DFT results

[PBE0-D3(BJ)//ωB97X-D3(BJ)] gas-phase dissociative electron attachment e⁻ + MoOCl(OiPr) → MoO(OiPr)⁻ + Cl (remark: not checked against measurements): thermochemical onset at 0 K = 3.54 eV
[CCSD(T)//ωB97X-D3(BJ)] fragmentation of gaseous MgI(NH2) into MgI and NH2⁻ upon electron capture (remark: not checked against measurements): thermochemical onset at 0 K = 2.84 eV
[r²SCAN-D4//ωB97X-D3(BJ)] gas-phase dissociative electron attachment e⁻ + TaCl3(NMe2) → TaCl3⁻ + NMe2 (remark: not checked against measurements; a ground state's spin is unsure): thermochemical onset at 0 K = 2.39 eV
[ωB97M-V//ωB97X-D3(BJ)] the gas-phase dissociative electron attachment e⁻ + SnEtCl3 → SnEtCl2 + Cl⁻ (remark: not checked against measurements): thermochemical onset at 0 K = 0.17 eV
[ωB97M-V//ωB97X-D3(BJ)] gas-phase dissociative ionization e⁻ + InMe2(OSiMe3) → InMe(OSiMe3)⁺ + CH3 + 2 e⁻ (remark: not checked against measurements): thermochemical onset at 0 K = 9.07 eV
[ωB97M-V//ωB97X-D3(BJ)] dissociative attachment of a free electron to InCl(OH) (gas phase, products In(OH)⁻ and Cl) (remark: not checked against measurements): thermochemical onset at 0 K = 1.97 eV
[PBE0-D3(BJ)//ωB97X-D3(BJ)] electron-attachment-induced cleavage of vapor-phase SiHCl2Br into neutral SiCl2Br and the atomic hydrogen anion (remark: not checked against measurements): thermochemical onset at 0 K = 3.04 eV
[ωB97M-V//ωB97X-D3(BJ)] gas-phase dissociative ionization e⁻ + AlMe(OH) → Al(OH)⁺ + CH3 + 2 e⁻ (remark: not checked against measurements): thermochemical onset at 0 K = 10.33 eV